Computed values

compound & system & functional & remark & Fermi level, counted upwards from the conduction band minimum, at which the ion takes two electrons and parts into a neutral O vacancy and a distant ion (charge +1) [eV] \\
\hline
chlorine-on-oxygen substitutional defect in amorphous indium-gallium-zinc oxide (In:Ga:Zn molar ratio of 5:1:3) & first shell of the O site before the defect is introduced: Zn at 1.99 Å, In at 2.05 and 2.09 Å & DFT (r2SCAN) & a learned potential made the glass; not checked against measurements; one site in one model; includes a lasting rearrangement of the glass & 0.94 \\
F on O's site in amorphous InGaZnO4 of low density (5.24 g/cm³) & at an O site originally bonded to Ga at 1.84 Å, Ga at 1.84 Å, Zn at 2.04 Å & DD-PBE0 & a learned potential made the glass; not checked against measurements; one site in one model & -0.30 \\
F on O's site in amorphous In-Ga-Zn oxide (In:Ga:Zn = 3:2:1) & at an O site originally bonded to Zn at 2.01 Å, In at 2.04 Å, In at 2.10 Å & DD-PBE0 & a learned potential made the glass; not checked against measurements; one site in one model & 0.24 \\
fluorine-on-oxygen substitutional defect in amorphous indium-gallium-zinc oxide (In:Ga:Zn molar ratio of 3:1:1) & on a threefold-coordinated O site with In neighbors at 2.06, 2.06 and 2.17 Å in the pristine host & HISS & a learned potential made the glass; not checked against measurements; one site in one model; it settled at another place or with other bonds; includes a lasting rearrangement of the glass & 0.25 \\